We ran hybrid DFT (HSE06) on BiSb3Nb4O16 (space group P1, No. 1) (remark: doubtful: it includes the strain energy of another functional's geometry) and found that its excess enthalpy over a mechanical mixture of P-1 BiNbO4 and P-1 SbNbO4 is -2.514 meV atom⁻¹.